Computed values

Q: What does DFT (PBE) give for ReNi (#187)?
A: The ΔH_f is 0.06 eV/atom.

Q: What does r2SCAN+rVV10 give for PbBiO2I2 (#123)?
A: The ΔH_f is -1.00 eV/atom.